Calculations on RuCp2 adsorbed on Ru(0001) precovered with 7.5 CO per nm² (surface cell area 1.59 nm²) with rev-vdW-DF2 yield a d(C_ads–Ru_surf), shortest of 2.33 Å, a maximum Ru-C bond length within the adsorbate of 2.21 Å and a longest carbon-carbon bond length in the adsorbate of 1.47 Å.

With rev-vdW-DF2, we obtain for cyclo[C(CHC)CHCHCHCH]* on Al/Ru-terminated RuAl(110) a d(C_ads–Ru_surf), shortest of 1.91 Å, a d(C_ads–Al_surf), shortest of 2.37 Å and a longest carbon-carbon bond length in the adsorbate of 1.49 Å.